{"compound": "nickel platinum fluoride Ni₂PtF₈", "space_group": "C2/m", "system": "(001)-oriented surface, 12.5 Å thin film", "method": "r2SCAN+rVV10", "remark": "not the ground state", "largest single-site spin moment (m_max) [μ_B]": 1.742}
{"compound": "titanium molybdenum silicide Ti₄Mo₂Si₅", "space_group": "C2/c", "system": "C substitutional on Si (CSi) (next to 4 Mo, 2 Si and 4 Ti), 1 of 20 replaced", "method": "r2SCAN+SOC", "electronic density of states near the Fermi level (within about 0.4 eV) [states/eV per atom]": 0.465}